| Crystal | Space group | System | Functional | Remark | Result |
|---|---|---|---|---|---|
| Cs2LiBiBr6 | Fm-3m, cubic | +0.5% strain applied along the [111] axis | PBE0@PBE | - | calculated smallest direct gap 4.830 eV |
| TaNb3P4 | C2, monoclinic | -0.5% strain applied along the [100] axis | GGA-PBEsol | - | calculated band gap 0.0 eV |
| CuPt-ordered GaAlAs2 | - | - | GGA-PBEsol | without LO-TO splitting | highest zone-center phonon 358 cm⁻¹ |
| ZrTiN2 | P-6m2, hexagonal | - | WC | - | density of states within about 0.2 eV of the Fermi level 0.659 states/eV per atom; mean Fermi velocity 2.621 10⁵ m/s; spin polarisation near the Fermi level 19.31 %; largest spin moment on one atom 0.335 μB |
| Ga2SeS | R3m, rhombohedral | 6 GPa | HSE06@PBE | - | calculated band gap 1.4 eV |
| MgHg2BeO4 | Pmmm, orthorhombic | 3 GPa | GGA-PBE | - | calculated band gap 0.0 eV |
| InGaNSb | P2221 | - | MACE-MPA-0 (machine-learned potential) | doubtful: it relaxed to a cell whose proportions differ from the given one's by over 8% | formation energy 0.1 eV per atom |
| Cr2VTe4 | C2/m, monoclinic | biaxial ε_∥ = -3%, (001) plane | GGA-PBEsol | - | density of states within about 0.2 eV of the Fermi level 0.560 states/eV per atom; spin polarisation near the Fermi level 35.61 %; largest spin moment on one atom 2.839 μB; energy relative to the unstrained cell 16.68 meV/atom; mean in-plane stress, positive in tension -4.244 GPa |
| CdMn3Te4 | P-3m1 | +3% uniaxial strain along [11-20] | SevenNet-0 (machine-learned potential) | not the ground state | volume 25 Å³ per atom |
| GeSiO4 | Cmmm, orthorhombic | biaxial ε_∥ = -1%, (001) plane | GGA-PBEsol | - | lowest optical phonon at the zone centre (negative if imaginary) 169.8 cm⁻¹ |
| BaCaTi2O6 | Pm, monoclinic | 4 GPa | rigid-ion Morse (force field) | doubtful | volume 12 Å³ per atom |
| GaAlNAs | P3m1, trigonal | biaxial ε_∥ = -2.4%, (0001) plane | GGA-PBEsol | - | density of states within about 0.2 eV of the Fermi level 0.166 states/eV per atom; energy relative to the unstrained cell 12.38 meV/atom; mean in-plane stress, positive in tension -4.878 GPa |